First-principles data

AlPt2Ba2 (R-3m), (10-11) facet, 15.0 Å film by DFT (r2SCAN) -> smallest interatomic separation 2.526 angstrom
IrK2Cl2Br4 (C2/m) by DFT (r2SCAN) -> smallest interatomic separation 2.321 angstrom
Al5As3Sb2 (Cm) by hybrid DFT (HSE06) -> smallest interatomic separation 2.461 angstrom
MoNb2HfC4 (C2/m) by DFT (r2SCAN) -> smallest interatomic separation 2.195 angstrom
Mg2Cr2O7 (C2/m) by DFT (r2SCAN) -> smallest interatomic separation 1.687 angstrom
CeCoC2 (Cc) by DFT (r2SCAN) -> smallest interatomic separation 1.392 angstrom
AlZnNi4 (C2/m) by DFT (r2SCAN) -> smallest interatomic separation 2.469 angstrom
VWO4 (Pmn21), (0 1 0) facet, 9.4 Å film by DFT (r2SCAN) (remark: doubtful) -> smallest interatomic separation 1.796 angstrom
Ga2InBAs4 (Cm) by hybrid DFT (HSE06) -> smallest interatomic separation 2.072 angstrom
HfLi2Na2O4 (C2/m) by DFT (r2SCAN) -> smallest interatomic separation 1.916 angstrom
Ga4Au2Sc3 (C2/m) by DFT (r2SCAN) -> smallest interatomic separation 2.497 angstrom
Zn3Mg2S4Se (Cm) by hybrid DFT (HSE06) -> smallest interatomic separation 2.353 angstrom
In2F3 (C2/m) by DFT (r2SCAN) -> smallest interatomic separation 2.180 angstrom
MoCs2O2S2 (C2/c) by hybrid DFT (HSE06) -> smallest interatomic separation 1.736 angstrom
LaBS3 (P21/m) by hybrid DFT (HSE06) -> smallest interatomic separation 1.798 angstrom
AlCuAg (P21/m) by DFT (r2SCAN) -> smallest interatomic separation 2.619 angstrom
Al5As2Sb3 (Cm) by hybrid DFT (HSE06) -> smallest interatomic separation 2.472 angstrom
InPt2Ca2 (C2/c) by DFT (r2SCAN) -> smallest interatomic separation 2.628 angstrom
Pt4Rh3Cr2 (C2/m) by DFT (r2SCAN) (remark: not the ground state; doubtful) -> smallest interatomic separation 2.658 angstrom
double perovskite TiNd2MgO6 by DFT (PBEsol) -> smallest interatomic separation 1.951 angstrom
Ge2SnTe4 (C2/m) by DFT (r2SCAN) -> smallest interatomic separation 2.824 angstrom
PtNi2 (C2/m) by DFT (r2SCAN) -> smallest interatomic separation 2.528 angstrom
KCN (Cc) by DFT (PBEsol) -> smallest interatomic separation 1.175 angstrom
Ga3PAs2 (Cc) by hybrid DFT (HSE06) -> smallest interatomic separation 2.372 angstrom
Ni2TiHf (P21/m) by DFT (r2SCAN) -> smallest interatomic separation 2.481 angstrom
Ag5Pt7 (C2/m) by DFT (r2SCAN) -> smallest interatomic separation 2.734 angstrom
AlMnB (C2/m) by DFT (r2SCAN) -> smallest interatomic separation 1.684 angstrom
TiSiNbGe3 (C2) by DFT (r2SCAN) -> smallest interatomic separation 2.583 angstrom
Ni8Ir2Fe (C2/m) by DFT (r2SCAN) -> smallest interatomic separation 2.471 angstrom
AgCr2S4 (C2/m) by DFT (PBEsol) -> smallest interatomic separation 2.318 angstrom
Rh2Cu5 (C2/c) by DFT (r2SCAN) -> smallest interatomic separation 2.494 angstrom
Sr4RhAg2 (C2/m) by DFT (r2SCAN) -> smallest interatomic separation 2.882 angstrom